DFT results

1. AlGeO$_3$ (space group P$\bar{3}$1m): r2SCAN shifted to the HSE06 gap onset of direct absorption at 1 per μm 5.07 eV, theoretical onset above band gap 0.03 eV, onset of direct absorption at 10 per μm 6.01 eV, direct absorption at 589 nm 0.00 per μm, efficiency of an ideal solar cell 0.5 μm thick by direct absorption 0.0 %
2. K$_2$BaCaSb$_2$ (space group Pmc2$_1$): r2SCAN+rVV10 volume 38.4 Å³ per atom